Computed values

PBEsol run on InGaO3 in R3c finished: hole mass (harmonic mean over directions) = 1.507 m_e
MACE-MPA-0 (machine-learned potential) run on Zr3W3C5 in Cm finished: lowest optical phonon at the zone centre (negative if imaginary) = 108.0 cm⁻¹